First-principles data

Task: estimate the DFT-HSE06 result for GaMgF5 (space group C2/c, #15) (biaxial ε∥ = -1.2%, (100) plane).
Answer: calculated energy gap 7.88 eV

Experiment gives TiBaO3 (Pm-3m) at ambient pressure a band gap of 3.41 eV (thermal gap from high-temperature equilibrium conductivity (above 600 C), conductivity minimum vs PO2).
Q: What does optB88-vdW give for cubic TiBaO3 (at 16 GPa)?
A: The calculated minimum direct energy gap is 1.959 eV.

Q: What does r2SCAN+rVV10 give for ordered Hf0.25Zr0.75O2 (space group P1, #1) (biaxial ε∥ = +1.5%, (001) plane)?
A: The hole effective mass (harmonic mean over directions) is 1.784 m_e.

Task: estimate the WC result for AlTlAgNaS4 (space group I-4, #82).
Answer: me* 0.26 m_e

Q: What does PET-OMat-S (machine-learned potential) give for Al2CuAg2 (space group C2/m, #12)?
A: The heat of formation is -0.07 eV atom⁻¹.

Q: What does SG4 give for Ba2TeSe2 (space group I4/mmm, #139)?
A: The frequency of the lowest Γ-point optical mode (negative values denote imaginary frequencies) is 23.64 cm^-1, the onset energy of strong light absorption (abs. coeff. 10/μm) is 2.071 eV, the reflectance at 589 nm is 34.22 %, the real part of the complex refractive index at 589 nm is 3.747, the extinction coefficient at 589 nm is 0.498 and the real part of the complex refractive index at 193 nm is 1.538.

Q: What does DFT-PBEsol give for Cr4AgZnS8 (space group F-43m)?
A: The heat of formation is -0.67 eV atom⁻¹.

Task: estimate the DFT-HSE06 result for BaKP (space group F-43m, #216).
Answer: calculated minimum direct energy gap 2.033 eV and hole effective mass (harmonic mean over directions) 1.244 m_e

Q: What does PET-MAD-S 1.6+D3(BJ) (machine-learned potential) give for Cd2SiGeP3Sb (space group P1, #1) (remark: without LO-TO splitting)?
A: The highest-frequency Γ mode without LO–TO splitting is 454 cm^-1.

Q: What does DFT-PBEsol give for Ti2AlRuN4 (space group P-6m2)?
A: The V/N is 9.4 Å³ per atom.

Q: What does DFT-r2SCAN give for CdHgSSe (space group P2221)?
A: The ρ is 6.401 g cm⁻³ and the mean nearest-neighbour (NN) spacing is 2.588 Å.

Q: What does DFT-PBEsol give for Al3CoY3Si2 (space group P-62m, #189) ([0001], [1-100] shear strain component = +4.5%)?
A: The electronic density of states near the Fermi level (within about 0.2 eV) is 0.278 states/eV per atom, the strain-induced change in total energy is 12.39 meV/atom and the τ_shear is 4.817 GPa.